At the rVV10 level, silicon incorporated on the phosphorus sublattice (SiP) in Cu4CaP2 (R-3m, rhombohedral) (1 in 8) (remark: doubtful: it includes the strain energy of another functional's geometry) shows a substitution energy of 0.65 eV.
According to MACE-MPA-0 (machine-learned potential), phosphorus incorporated on the carbon sublattice (PC) (next to 4 Si) in ordered Ge0.5Si2.5C (P3m1, trigonal) (1 in 8) has a substitution energy of -0.59 eV.